DFT results

When an ultrathin sheet of Hf2Se2Te4Ti in C2/m, no. 12 (2L) is calculated with r²SCAN, the density of states within about 0.2 eV of the Fermi level is 0.211 states/eV per atom.
We ran vdW-DF on the (100) surface of NbRuAu in Cmcm (6.1 Å film) and found that its density of states within about 0.2 eV of the Fermi level is 0.879 states/eV per atom.
We ran PBEsol on the anti-CdCl2-type CY2 (11-20) surface (slab thickness = 7.1 Å) and found that its density of states within about 0.2 eV of the Fermi level is 0.916 states/eV per atom.
When the Mg2SrZn2 (100) surface in I4/mmm, no. 139 (slab thickness = 13.3 Å) is calculated with r²SCAN, the density of states within about 0.2 eV of the Fermi level is 0.599 states/eV per atom.
We ran r²SCAN on the (11-20) surface of YIr2O6 in P-31m (7.8 Å film) (remark: not the ground state) and found that its density of states within about 0.2 eV of the Fermi level is 0.265 states/eV per atom and its spin polarisation near the Fermi level is -52.31 %.
We ran PBEsol on the BaInRh2 (10-10) surface in P63/mmc, no. 194 (slab thickness = 12.0 Å) and found that its density of states within about 0.2 eV of the Fermi level is 0.704 states/eV per atom.
When a (110) film of ScZrPtPd (about 9 Å thick, with Ni for the outermost Pd) is calculated with r²SCAN, the density of states within about 0.2 eV of the Fermi level is 0.791 states/eV per atom.
When the Hf3In3Zr (0001) surface in P63/m, no. 176 (slab thickness = 10.0 Å) is calculated with r²SCAN, the density of states within about 0.2 eV of the Fermi level is 0.959 states/eV per atom.